Computed values

* MnScSe3 (C2/m): r2SCAN meta-GGA energy separation to the next valence band of the same spin 0.12 eV
* tetragonal LaPtInGa2 (P4/nmm, no. 129): r2SCAN meta-GGA modulus of rigidity (G) 33.4 GPa, Young's modulus E 89.0 GPa, Poisson's ratio ν 0.33, ρ 9.06 g/cc, bulk modulus (K) 89.6 GPa, universal anisotropy 0.28
* Ti2MoAl (P4/mmm): r2SCAN meta-GGA theoretical bandgap energy 0.0 eV
* monoclinic Sr3SbAs (P21/c, no. 14): HSE06 hybrid DFT theoretical minimum direct band gap 1.13 eV, theoretical band gap in the presence of spin-orbit coupling 1.10 eV, theoretical minimum direct band gap with spin-orbit coupling 1.10 eV